First-principles data

P63/mmc Mg(10-10) on I222 Ag2BaSnS4(010) / r2SCAN+rVV10 with HSE06 band edges (remark: this method failed a lab check: a barrier's change between two metals on one substrate) / Schottky barrier height for electrons: 0.721 eV / Schottky barrier height for holes: 0.600 eV
Fd-3m LiGa(110) on F-43m BN(110) / r2SCAN+rVV10 with HSE06 band edges (remark: this method failed a lab check: a barrier's change between two metals on one substrate) / Schottky barrier height for electrons: 2.83 eV / Schottky barrier height for holes: 2.97 eV
Zr₅Te₄(110) on a TiO₂(112) (I4₁/amd) substrate / r2SCAN+rVV10 with HSE06 band edges (remark: this method failed a lab check: a barrier's change between two metals on one substrate) / Schottky barrier height for electrons: 0.164 eV / Schottky barrier height for holes: 3.43 eV
TiAl on top of AlAs(110) / r2SCAN with HSE06 band edges (remark: this method failed a lab check: a barrier's change between two contacts on one III–V crystal; this method failed a lab check: a barrier's change between two nitrides or other such compounds on Si or Ge) / Schottky barrier height for electrons: 0.572 eV / Schottky barrier height for holes: 1.42 eV
monolayer SnS2 on TiN(110) / r2SCAN+rVV10 with HSE06 band edges (remark: the sheet didn't stay whole; this method failed a lab check: a barrier's change between two contacts, against spectra) / Schottky barrier height for electrons: 0.407 eV / Schottky barrier height for holes: 2.06 eV
Zr₃Al₃C₅(0001) on a CrN(100) substrate / r2SCAN+rVV10 with HSE06 band edges (remark: this method failed a lab check: a barrier's change between two metals on one substrate) / Schottky barrier height for electrons: 0.245 eV / Schottky barrier height for holes: 1.37 eV
PtGe₂(010) on a La₂O₂Se(0001) substrate / r2SCAN+rVV10 with HSE06 band edges (remark: this method failed a lab check: a barrier's change between two metals on one substrate) / Schottky barrier height for electrons: 1.31 eV / Schottky barrier height for holes: 1.96 eV
1L SnS supported on NiAl(110) / r2SCAN+rVV10 with HSE06 band edges (remark: this method failed a lab check: a barrier's change between two contacts, against spectra) / Schottky barrier height for electrons: 0.932 eV / Schottky barrier height for holes: 1.21 eV